[transition-state theory on rev-vdW-DF2//r²SCAN+rVV10 (no better than guessing on published processes)] bare W(110) surface versus an amorphous Si3N4 surface with 4.3 NH2 per nm² and 4.3 NH per nm², initial uptake of tetrakis(dimethylamido)hafnium after the inhibitor butyl(dimethylamino)dimethylsilane (100 Pa; a layer with a one-molecule gap in each cell wherever it stays), partial pressure of the precursor: 10 Pa (remark: this method missed its lab check on sticking probabilities; first steps on ideal surfaces, not a film's selectivity; one patch of a glass that a learned potential made; the limits are for a further step that takes 1 s or no time; the slab has a lower form; this approach missed its lab check on selectivity; uptake on W(110) is rough): lower limit of log10 of the uptake-rate ratio W(110)/Si3N4 at 250 °C = -5.9, lower limit of log10 of the uptake-rate ratio W(110)/Si3N4 at 350 °C = -5.0, upper bound for the uptake rate on W(110) relative to that on Si3N4, as log10, at 250 °C = -3.5, upper bound for the uptake rate on W(110) relative to that on Si3N4, as log10, at 350 °C = -2.9